gaseous W(CO)(NO)⁻, singlet, anion of: carbonyl(nitrosyl)tungsten by PBE0-D3(BJ)//ωB97X-D3(BJ) -> singlet–triplet splitting ΔE_ST (triplet minus singlet, no ZPE) 0.33 eV
gaseous OsOF2, name: difluorooxoosmium by PBE0-D3(BJ)//ωB97X-D3(BJ) -> singlet–triplet splitting ΔE_ST (triplet minus singlet, no ZPE) 0.14 eV
gaseous HfHF, name: fluorohydridohafnium by PBE0-D3(BJ)//ωB97X-D3(BJ) -> singlet–triplet splitting ΔE_ST (triplet minus singlet, no ZPE) 0.23 eV
gaseous Rh(OAc)2⁻, singlet, anion of: bis(acetato)rhodium by ωB97M-V//ωB97X-D3(BJ) -> singlet–triplet splitting ΔE_ST (triplet minus singlet, no ZPE) 0.32 eV
gaseous MoCl4Br⁺, singlet, cation of: bromotetrachloromolybdenum by PBE0-D3(BJ)//ωB97X-D3(BJ) -> singlet–triplet splitting ΔE_ST (triplet minus singlet, no ZPE) 0.55 eV
gaseous Ru(acac)(CO)⁺, singlet, cation of: (acetylacetonato)(carbonyl)ruthenium by PBE0-D3(BJ)//ωB97X-D3(BJ) -> singlet–triplet splitting ΔE_ST (triplet minus singlet, no ZPE) 0.13 eV
gaseous IrO2⁺, singlet, cation of: iridium dioxide by B2GP-PLYP-D3(BJ)//ωB97X-D3(BJ) -> singlet–triplet splitting ΔE_ST (triplet minus singlet, no ZPE) 1.50 eV
gaseous Mo(O)EtCl, name: chloro(ethyl)oxomolybdenum by r²SCAN-D4//ωB97X-D3(BJ) (remark: a ground state's spin is unsure) -> singlet–triplet splitting ΔE_ST (triplet minus singlet, no ZPE) -0.09 eV
gaseous Ta(O)H2⁺, singlet, cation of: dihydridooxotantalum by ωB97M-V//ωB97X-D3(BJ) -> singlet–triplet splitting ΔE_ST (triplet minus singlet, no ZPE) 0.17 eV
gaseous BH(NH3), name: amminehydridoboron by r²SCAN-D4//ωB97X-D3(BJ) (remark: a ground state's spin is unsure) -> singlet–triplet splitting ΔE_ST (triplet minus singlet, no ZPE) 0.04 eV
gaseous HfMe⁺, singlet, cation of: methylhafnium by ωB97M-V//ωB97X-D3(BJ) (remark: spin-contaminated) -> singlet–triplet splitting ΔE_ST (triplet minus singlet, no ZPE) 0.41 eV
gaseous CI2, name: diiodomethylene by B2GP-PLYP-D3(BJ)//ωB97X-D3(BJ) -> singlet–triplet splitting ΔE_ST (triplet minus singlet, no ZPE) 0.33 eV
gaseous ZrO, name: zirconium monoxide by r²SCAN-D4//ωB97X-D3(BJ) (remark: a ground state's spin is unsure) -> singlet–triplet splitting ΔE_ST (triplet minus singlet, no ZPE) -0.09 eV
gaseous HfCp(NMe2)2⁻, singlet, anion of: (cyclopentadienyl)bis(dimethylamido)hafnium by r²SCAN-D4//ωB97X-D3(BJ) (remark: more diffuse functions might bind the anion more; the ion is at best metastable) -> singlet–triplet splitting ΔE_ST (triplet minus singlet, no ZPE) 0.26 eV
gaseous TiF2(NH2)⁻, singlet, anion of: amidodifluorotitanium by ωB97M-V//ωB97X-D3(BJ) (remark: a ground state's spin is unsure; spin-contaminated) -> singlet–triplet splitting ΔE_ST (triplet minus singlet, no ZPE) 0.01 eV
gaseous Zn(NHtBu)⁺, singlet, cation of: (tert-butylamido)zinc by B2GP-PLYP-D3(BJ)//ωB97X-D3(BJ) (remark: the ion is at best metastable) -> singlet–triplet splitting ΔE_ST (triplet minus singlet, no ZPE) 0.29 eV
gaseous RuO2, name: ruthenium dioxide by B2GP-PLYP-D3(BJ)//ωB97X-D3(BJ) -> singlet–triplet splitting ΔE_ST (triplet minus singlet, no ZPE) 0.44 eV
gaseous Rh(acac), name: (acetylacetonato)rhodium by ωB97M-V//ωB97X-D3(BJ) (remark: a ground state's spin is unsure; spin-contaminated) -> singlet–triplet splitting ΔE_ST (triplet minus singlet, no ZPE) 0.06 eV
gaseous BCl(PH3), name: chloro(phosphine)boron by r²SCAN-D4//ωB97X-D3(BJ) (remark: a ground state's spin is unsure; the neutral has a lower form) -> singlet–triplet splitting ΔE_ST (triplet minus singlet, no ZPE) -0.23 eV
gaseous La(iPr-fmd)2⁻, singlet, anion of: bis(N,N'-diisopropylformamidinato)lanthanum by r²SCAN-D4//ωB97X-D3(BJ) -> singlet–triplet splitting ΔE_ST (triplet minus singlet, no ZPE) 0.09 eV
gaseous IrO2Cl2⁺, singlet, cation of: dichlorodioxoiridium by PBE0-D3(BJ)//ωB97X-D3(BJ) -> singlet–triplet splitting ΔE_ST (triplet minus singlet, no ZPE) 0.25 eV
gaseous MoBr2(CO)3, name: dibromotricarbonylmolybdenum by PBE0-D3(BJ)//ωB97X-D3(BJ) (remark: a ground state's spin is unsure) -> singlet–triplet splitting ΔE_ST (triplet minus singlet, no ZPE) 0.08 eV
gaseous BO⁺, singlet, cation of: boron monoxide by B2GP-PLYP-D3(BJ)//ωB97X-D3(BJ) -> singlet–triplet splitting ΔE_ST (triplet minus singlet, no ZPE) 0.47 eV
gaseous RuH(PF3)2⁻, singlet, anion of: hydridobis(trifluorophosphine)ruthenium by B2GP-PLYP-D3(BJ)//ωB97X-D3(BJ) -> singlet–triplet splitting ΔE_ST (triplet minus singlet, no ZPE) 0.69 eV